r²SCAN+SOC predicts that Sn₂AgPdLa [No. 129] has a mean density of states in a window of roughly ±0.2 eV centred on EF of 0.407 states/eV per atom.

r2SCAN predicts that ZnMg₃Ca [No. 11] has a mean density of states in a window of roughly ±0.2 eV centred on EF of 0.478 states/eV per atom.

SG4 predicts that NiSrGe₂ [No. 65] has a mean density of states in a window of roughly ±0.2 eV centred on EF of 0.508 states/eV per atom.

LDA gives AlNi₅ [No. 189] a mean density of states in a window of roughly ±0.2 eV centred on EF of 1.494 states/eV per atom, a spin polarisation near the Fermi level of -27.53 % and a maximum site-projected spin moment of 0.156 μB.

HSE06 predicts that the (001) surface of Al₃GaW₃Ge₂ [No. 5] (6.7-Å-thick slab) has a mean density of states in a window of roughly ±0.2 eV centred on EF of 0.404 states/eV per atom.

r2SCAN gives the (001) surface of Sn₂IrEu [No. 63] (3.7-Å-thick slab) a mean density of states in a window of roughly ±0.2 eV centred on EF of 0.872 states/eV per atom, a spin polarisation near the Fermi level of 22.23 % and a maximum site-projected spin moment of 6.876 μB.

BEEF-vdW predicts that the (110) surface of MoNi2Zn [P4/mmm] (5.6 Å film) (remark: doubtful) has a mean density of states in a window of roughly ±0.2 eV centred on EF of 0.920 states/eV per atom.

PBEsol gives the (110) surface of Heusler GaNi₂Zr (10.7-Å-thick slab) a mean density of states in a window of roughly ±0.2 eV centred on EF of 0.657 states/eV per atom.

PBEsol gives the (10-10) surface of ZrIrAs [P-62m] (22.7 Å film) a mean density of states in a window of roughly ±0.2 eV centred on EF of 0.558 states/eV per atom.

PBEsol gives a (100) thin film of RhFe₅ (t ≈ 13 Å, outermost Fe atoms replaced with Ni) a mean density of states in a window of roughly ±0.2 eV centred on EF of 1.146 states/eV per atom, a spin polarisation near the Fermi level of -23.56 % and a maximum site-projected spin moment of 2.700 μB.

HSE06 gives a (001) thin film of InAgSr₃ (~11 Å slab cut parallel to {110} of the tetragonal parent structure, with Ga occupying the outermost In sites) (remark: doubtful) a mean density of states in a window of roughly ±0.2 eV centred on EF of 0.733 states/eV per atom.

LDA predicts that the (010) surface of AlGa₂Mg₃ [No. 72] (14.2-Å-thick slab) (remark: doubtful) has a mean density of states in a window of roughly ±0.2 eV centred on EF of 0.341 states/eV per atom.

BEEF-vdW gives the (110) surface of NbRhCoGa [F-43m] (10.7 Å film) a mean density of states in a window of roughly ±0.2 eV centred on EF of 0.680 states/eV per atom, a spin polarisation near the Fermi level of 20.83 % and a maximum site-projected spin moment of 1.202 μB.

PBEsol predicts that the (101) surface of YCuBi2 [P4/nmm] (8.1 Å film) has a mean density of states in a window of roughly ±0.2 eV centred on EF of 0.315 states/eV per atom.

BLYP gives the (100) surface of TiRh5 [Cmmm] (3.8 Å film) a mean density of states in a window of roughly ±0.2 eV centred on EF of 1.811 states/eV per atom.

HSE06 gives the (112̄0) surface of CuNiSr₂P₂ [No. 187] (5.9-Å-thick slab) a mean density of states in a window of roughly ±0.2 eV centred on EF of 0.123 states/eV per atom.

TM predicts that SnAuCu [No. 216] has a mean density of states in a window of roughly ±0.2 eV centred on EF of 0.347 states/eV per atom and a Fermi-surface average of vF of 11.95 10⁵ m/s.

HSE06 gives a (110) film of Zr3Se (about 8 Å thick, with Hf for the outermost Zr) a mean density of states in a window of roughly ±0.2 eV centred on EF of 0.764 states/eV per atom.

vdW-DF gives Ir₂ZrSi [No. 63] a mean density of states in a window of roughly ±0.2 eV centred on EF of 0.570 states/eV per atom.

PBEsol predicts that the (010) surface of CdAuCs₂O [No. 11] (7.3-Å-thick slab) has a mean density of states in a window of roughly ±0.2 eV centred on EF of 0.354 states/eV per atom.

HSE06 predicts that the (100) surface of HfCu4Zn4 [I4/mmm] (8.4 Å film) (remark: doubtful) has a mean density of states in a window of roughly ±0.2 eV centred on EF of 0.215 states/eV per atom.

PBEsol gives the (101̄0) surface of Pd₆Ca₂Sb₃ [No. 189] (13.2-Å-thick slab) a mean density of states in a window of roughly ±0.2 eV centred on EF of 0.471 states/eV per atom.

r²SCAN+D3(BJ)+SOC gives the (110) surface of Ta2Nb5 [I4/mmm] (11.6 Å film) a mean density of states in a window of roughly ±0.2 eV centred on EF of 1.349 states/eV per atom.

BEEF-vdW predicts that the (001) surface of ZrCr₂S₄ [No. 12] (16.2-Å-thick slab) has a mean density of states in a window of roughly ±0.2 eV centred on EF of 0.493 states/eV per atom, a spin polarisation near the Fermi level of 41.18 % and a maximum site-projected spin moment of 2.896 μB.